{"compound": "Pt₂AuCu₂Pd₃", "space_group": "C2/m", "system": "uniaxial [010] strain of +3.6%", "method": "PBEsol", "volume [Å³ per atom]": 14.4}
{"compound": "Au3NbS2Se2", "space_group": "Cmm2", "method": "HSE06", "volume [Å³ per atom]": 27.1}
{"compound": "Nb₃Ru₄Zn", "space_group": "R-3m", "method": "PBEsol", "volume [Å³ per atom]": 14.9}
{"compound": "C₂H₁₈HgN₂O₁₂S₂", "space_group": "P-1", "system": "at 1 GPa", "method": "MACE-MPA-0+D3(BJ) (machine-learned potential)", "volume [Å³ per atom]": 9.0}
{"compound": "ReMo3SSe7", "space_group": "Pm", "method": "r2SCAN+D3(BJ)", "volume [Å³ per atom]": 20.1}
{"compound": "Ti₃Si", "space_group": "Pm-3n", "method": "PBEsol", "volume [Å³ per atom]": 15.1}
{"compound": "La₃Au₂Sn₄", "space_group": "C2/m", "method": "PBEsol", "volume [Å³ per atom]": 26.9}
{"compound": "Nb3Al2Mo3", "space_group": "Immm", "method": "HSE06", "volume [Å³ per atom]": 16.2}